Crystal	System	Theory	Remark	Result
perovskite-type GdScO3	orthorhombic Pnma, zero stress	DFT-PBEsol	not checked against measurements	lowest zone-centre optical mode frequency (20-atom cell, LO–TO splitting neglected) 81 cm-1; highest Γ-point optical phonon frequency (20-atom cell, without LO-TO splitting) 660 cm-1
rutile TiO2 with 2 Al for Ti and 1 Mo for Ti in 8 formula units	lowest arrangement found, stress-free, space group Imm2	DFT-PBEsol	not checked against measurements	lowest zone-centre optical mode frequency (24-atom cell, LO–TO splitting neglected) 84 cm-1; highest Γ-point optical phonon frequency (24-atom cell, without LO-TO splitting) 862 cm-1
perovskite CaTiO3 with 6 Ca replaced by Y and 6 Ti by Al in a supercell of 8 formula units	one quasi-random cell, stress-free, space group Pm	DFT-PBEsol	not checked against measurements	lowest zone-centre optical mode frequency (40-atom cell, LO–TO splitting neglected) 96 cm-1; highest Γ-point optical phonon frequency (40-atom cell, without LO-TO splitting) 773 cm-1
perovskite-type LaAlO3	(110) film, +2% epitaxial strain, C2/c structure	DFT-PBEsol	not checked against measurements	lowest zone-centre optical mode frequency (20-atom cell, LO–TO splitting neglected) 53 cm-1; highest Γ-point optical phonon frequency (20-atom cell, without LO-TO splitting) 719 cm-1
perovskite (SrTiO3)_4 cell with Al occupying 1 and Ta occupying 1 of the Ti positions	lowest-energy arrangement identified, zero stress, space group P4/m	DFT-PBEsol	not checked against measurements	lowest zone-centre optical mode frequency (20-atom cell, LO–TO splitting neglected) 67 cm-1; highest Γ-point optical phonon frequency (20-atom cell, without LO-TO splitting) 854 cm-1
TiO2/GeO2 superlattice (rutile phase, (100) stacking)	2 and 2 cation planes in turn, stress-free, space group Pmn21	DFT-PBEsol	not checked against measurements	lowest zone-centre optical mode frequency (24-atom cell, LO–TO splitting neglected) 95 cm-1; highest Γ-point optical phonon frequency (24-atom cell, without LO-TO splitting) 803 cm-1
TiO2/ZrO2 superlattice (rutile phase, (100) stacking)	cation planes per layer: 2/2, stress: zero, SG Pc	DFT-PBEsol	not checked against measurements	lowest zone-centre optical mode frequency (24-atom cell, LO–TO splitting neglected) 88 cm-1; highest Γ-point optical phonon frequency (24-atom cell, without LO-TO splitting) 813 cm-1
anatase-phase TiO2 in which 2 Ga and 1 W replace Ti atoms in a cell of 16 formula units	lowest-energy arrangement identified, zero stress, space group P-4m2	DFT-PBEsol	not checked against measurements	lowest zone-centre optical mode frequency (48-atom cell, LO–TO splitting neglected) 64 cm-1; highest Γ-point optical phonon frequency (48-atom cell, without LO-TO splitting) 862 cm-1